DFT results

manganous nitrate (space group Pa$\bar{3}$, cubic) by r2SCAN+U -> density 2.64 g/cm³, energy above competing phases -4 meV/atom; vs observed: Mn(NO3)2 (phase not stated): density = 2.2 g/cm³
Sr2Au3Ga (space group Cm), no spin by DFT-r2SCAN -> density 9.53 g/cm³, cohesive energy 3.52 eV/atom, states at Fermi level 0.555 per eV per atom
NaBaCa (space group P4/nmm) by r2SCAN+rVV10 -> density 2.29 g/cm³, energy above competing phases 29 meV/atom, cohesive energy 1.84 eV/atom, states at Fermi level 1.35 per eV per atom
hcp rhenium (space group P6$_3$/mmc, hexagonal) by r2SCAN+rVV10 -> density 21.19 g/cm³, cohesive energy 8.00 eV/atom, states at Fermi level 0.706 per eV per atom; vs observed: density = 21 g/cm³ (hexagonal, 293.15 K), cohesive energy = 185.4 kcal/mol (298 K)
SnMoO$_2$ (space group C2/m, monoclinic) by DFT-r2SCAN -> density 6.99 g/cm³
Na$_3$La$_2$(BO$_3$)$_3$ (space group Amm2, orthorhombic) by DFT-r2SCAN -> density 4.10 g/cm³, energy above competing phases -2 meV/atom, cohesive energy 6.10 eV/atom
TiNbB$_2$ (space group Amm2, orthorhombic) by DFT-r2SCAN -> density 6.13 g/cm³, energy above competing phases -1 meV/atom, cohesive energy 6.73 eV/atom, states at Fermi level 0.40 per eV per atom
Co2MnGa (space group P4/mmm) by DFT-r2SCAN -> density 8.52 g/cm³, energy above competing phases 32 meV/atom, cohesive energy 4.07 eV/atom, states at Fermi level 0.44 per eV per atom
ZrAsTe (space group P4/nmm, tetragonal) by r2SCAN+rVV10 -> density 7.29 g/cm³, energy above competing phases 52 meV/atom, cohesive energy 4.83 eV/atom, states at Fermi level 0.33 per eV per atom
B1 calcium monoselenide by r2SCAN+rVV10 -> density 3.83 g/cm³, energy above competing phases -394 meV/atom, cohesive energy 4.79 eV/atom; vs observed: density = 3.8 g/cm³ (cubic, 298 K), cohesive energy = 185 kcal/mol (six-coordinate structure)
Cu$_{20}$O$_8$(AsO$_4$)$_7$(SeO$_4$) (space group P1, triclinic) by r2SCAN+U -> density 5.27 g/cm³, energy above competing phases 28 meV/atom, states at Fermi level 0.13 per eV per atom
CdGa$_4$Sb$_4$Se (space group R3m, rhombohedral) by r2SCAN+rVV10 -> density 5.59 g/cm³, energy above competing phases 7 meV/atom, cohesive energy 3.04 eV/atom
Sr7Al12ReO24Se2 (space group Cm) by DFT-r2SCAN -> density 3.46 g/cm³, cohesive energy 6.01 eV/atom
Bi2TeBr (space group R-3m) by r2SCAN+rVV10 -> density 7.26 g/cm³, energy above competing phases 22 meV/atom, cohesive energy 2.66 eV/atom, states at Fermi level 0.03 per eV per atom
Pb$_4$P$_3$ (space group R$\bar{3}$m, rhombohedral) by r2SCAN+rVV10 -> density 8.36 g/cm³, energy above competing phases 21 meV/atom, cohesive energy 3.31 eV/atom, states at Fermi level 0.31 per eV per atom
Nb$_5$Ge (space group Cmmm, orthorhombic) by BEEF-vdW -> density 8.41 g/cm³, energy above competing phases 65 meV/atom, states at Fermi level 0.82 per eV per atom
Ag2PbZnTe3S (space group Cm) by r2SCAN+rVV10 -> density 6.28 g/cm³, energy above competing phases 196 meV/atom, cohesive energy 2.91 eV/atom, states at Fermi level 0.31 per eV per atom
V$_6$FeNi (space group Pm$\bar{3}$, cubic) by DFT-r2SCAN -> density 7.01 g/cm³, energy above competing phases 0 meV/atom, cohesive energy 4.80 eV/atom, states at Fermi level 0.69 per eV per atom
Fe2Co2Al (space group I4/mmm) by DFT-r2SCAN -> density 7.38 g/cm³, energy above competing phases 30 meV/atom, cohesive energy 4.77 eV/atom, states at Fermi level 0.34 per eV per atom
CaZn4 (space group I4/mmm) by DFT-r2SCAN -> density 5.42 g/cm³, energy above competing phases 26 meV/atom, cohesive energy 1.84 eV/atom, states at Fermi level 0.46 per eV per atom
vanadium hemicarbide (space group P$\bar{3}$m1, trigonal) by DFT-r2SCAN -> density 5.86 g/cm³, cohesive energy 6.21 eV/atom, states at Fermi level 0.352 per eV per atom; vs observed: density = 5.75 g/cm³ (Mo2C type, x-ray)
ordered BiTe$_{0.5}$S$_{2.5}$ (space group Pmmn, orthorhombic) by r2SCAN+rVV10 -> density 5.39 g/cm³, energy above competing phases 87 meV/atom, cohesive energy 3.07 eV/atom
CaHf15O31 (space group P1) by r2SCAN+rVV10 -> density 9.62 g/cm³, energy above competing phases 52 meV/atom, cohesive energy 7.86 eV/atom
MgRu$_2$P (space group Cmcm, orthorhombic) by DFT-r2SCAN -> density 7.49 g/cm³, energy above competing phases 14 meV/atom, cohesive energy 4.93 eV/atom, states at Fermi level 0.43 per eV per atom